Calculated properties

compound, space group, system, method, result, experimental value
LaZr2CoIr, Cmcm, -, MACE-MPA-0 (machine-learned potential), lowest ω_opt(Γ) (< 0 if imaginary) 24.27 cm^-1, -
Mg₂ScCu₃, P4/mmm, lattice fixed to that of Mg₂ScPd₃, MACE-MPA-0 (machine-learned potential), lowest ω_opt(Γ) (< 0 if imaginary) 84.05 cm^-1, -
In₄GeSb₂S, I-42m, -, PBEsol+D3(BJ), lowest ω_opt(Γ) (< 0 if imaginary) 35.43 cm^-1, -
La₃YLu₂Se₃S₃, Cm, -, r2SCAN, lowest ω_opt(Γ) (< 0 if imaginary) 71.39 cm^-1, -
CrB₃, R-3m, -, HSE06, lowest ω_opt(Γ) (< 0 if imaginary) 302.9 cm^-1, -
wurtzite BeO, -, -, PBEsol, "lowest ω_opt(Γ) (< 0 if imaginary) 323.7 cm^-1; Tr(κL)/3 at 300 K 369.9 W/m·K; phonon thermal conductivity perpendicular to the c-axis at 300 K 371.5 W/m·K; lattice thermal conductivity κL along c at 300 K 366.6 W/m·K; mean phonon thermal conductivity κph at 300 K, excluding phonon-isotope scattering 377.8 W/m·K", "thermal conductivity = 270 W/(m K) (ceramic, 298 to 573 K), thermal conductivity = 370 W/(m K) (bromellite, in the basal plane), thermal conductivity = 272 W/(m K) (300 K, 99.5% BeO)"
MnCoNiMg, F-43m, -, PBEsol, lowest ω_opt(Γ) (< 0 if imaginary) 202.9 cm^-1, -
La₈AgAuAl₂, I4/mmm, -, r2SCAN, lowest ω_opt(Γ) (< 0 if imaginary) 39.01 cm^-1, -
CsAlSe₃, Cc, -0.8% (001) biaxial strain, HSE06, lowest ω_opt(Γ) (< 0 if imaginary) 22.64 cm^-1, -
MgSeO₄, I-4, -0.75% (001) biaxial strain, r2SCAN, lowest ω_opt(Γ) (< 0 if imaginary) 100.1 cm^-1; average ε∞ 2.117; static refractive index n(0) averaged over directions 1.455; birefringence Δn (ne − no) 0.006, -
Rb₂AgIrCl₆, I4/m, -, PBEsol, lowest ω_opt(Γ) (< 0 if imaginary) 36.73 cm^-1, -
chalcopyrite CdGeAs₂, I-42d, +1.2% [001]/[110] shear strain, PET-OMAD-S (machine-learned potential), lowest ω_opt(Γ) (< 0 if imaginary) 38.57 cm^-1, -
Al₂O₃, P6₃/mmc, -, PBEsol, lowest ω_opt(Γ) (< 0 if imaginary) 154.0 cm^-1, -
GaB₃As₃Bi, P3m1, -, BLYP, lowest ω_opt(Γ) (< 0 if imaginary) 57.01 cm^-1, -
ScInN₂, R-3m, external pressure of 8 GPa, PBEsol, "lowest ω_opt(Γ) (< 0 if imaginary) 149.1 cm^-1; Tr(κL)/3 at 300 K 17.15 W/m·K; phonon thermal conductivity perpendicular to the c-axis at 300 K 18.02 W/m·K; lattice thermal conductivity κL along c at 300 K 15.41 W/m·K; mean phonon thermal conductivity κph at 300 K, excluding phonon-isotope scattering 17.17 W/m·K", -
FrInO₂, I-42d, [100] axis strained uniaxially by +1%, r2SCAN, lowest ω_opt(Γ) (< 0 if imaginary) 57.76 cm^-1; average ε∞ 3.730; static refractive index n(0) averaged over directions 1.931, -